{"compound": "bare (1̄11)-oriented monoclinic ZrO₂ surface", "system": "ordered monolayer of the carboxylic acid C8H8O2 (R-COOH → RCOO* + H*, R = benzyl, H* on a surface anion)", "method": "BEEF-vdW on rev-vdW-DF2 geometries", "remark": "this kind of calculation missed its lab check", "packing density with the lowest energy per molecule (out of 2.25 and 4.51) [molecules/nm²]": 2.25}
{"compound": "hydroxylated rutile SnO2(110), with 4.7 terminal OH and 4.7 bridging OH per nm²", "system": "ordered monolayer of the silanetriol C4H12O3Si (O-H* + R-Si(OH)3 → O-Si(OH)2R* + H2O, R = butyl)", "method": "optB88-vdW on rev-vdW-DF2 geometries", "remark": "this kind of calculation missed its lab check; sensitive to the slab's thickness; the silanes aren't cross-linked; at one density or more, includes a rearrangement of the surface", "packing density with the lowest energy per molecule (out of 3.11 and 4.66) [molecules/nm²]": 3.11}